- ordered Ta0.75Nb0.25P2 (P1): r²SCAN E_mix (ref. NbP2 and TaP2, both C2/m) -0.408 meV/atom
- TaNb3P8 (P1): SCAN+rVV10 (remark: doubtful: it includes the strain energy of another functional's geometry) E_mix (ref. NbP2 and TaP2, both C2/m) -0.389 meV/atom